{"formula": "ordered Sr₀.₅Ca₁.₅Sn", "sg": "Pmc2₁", "case": "electrons", "xc": "HSE06 + spin-orbit coupling", "Seebeck coefficient (1e+18 cm⁻³ doping, 600 K) [μV K⁻¹]": -527, "Seebeck coefficient (1e+19 cm⁻³ doping, 600 K) [μV K⁻¹]": -359, "Seebeck coefficient (1e+20 cm⁻³ doping, 600 K) [μV K⁻¹]": -193, "Seebeck coefficient (1e+21 cm⁻³ doping, 600 K) [μV K⁻¹]": -79}
{"formula": "beta-BaHf(PO₄)₂", "case": "holes", "xc": "r2SCAN + spin-orbit coupling", "remark": "The holes are so heavy that they may hop rather than move in bands, which the calculation assumes", "Seebeck coefficient (1e+18 cm⁻³ doping, 600 K) [μV K⁻¹]": 863, "Seebeck coefficient (1e+19 cm⁻³ doping, 600 K) [μV K⁻¹]": 665, "Seebeck coefficient (1e+20 cm⁻³ doping, 600 K) [μV K⁻¹]": 466, "Seebeck coefficient (1e+21 cm⁻³ doping, 600 K) [μV K⁻¹]": 268}
{"formula": "CdZnO2", "sg": "Pna21", "case": "electrons", "xc": "HSE06 + spin-orbit coupling", "Seebeck coefficient (1e+18 cm⁻³ doping, 600 K) [μV K⁻¹]": -382, "Seebeck coefficient (1e+19 cm⁻³ doping, 600 K) [μV K⁻¹]": -195, "Seebeck coefficient (1e+20 cm⁻³ doping, 600 K) [μV K⁻¹]": -63}
{"formula": "rock salt RbBr", "case": "electrons", "xc": "HSE06 + spin-orbit coupling", "Seebeck coefficient (1e+18 cm⁻³ doping, 600 K) [μV K⁻¹]": -458, "Seebeck coefficient (1e+19 cm⁻³ doping, 600 K) [μV K⁻¹]": -263, "Seebeck coefficient (1e+20 cm⁻³ doping, 600 K) [μV K⁻¹]": -100}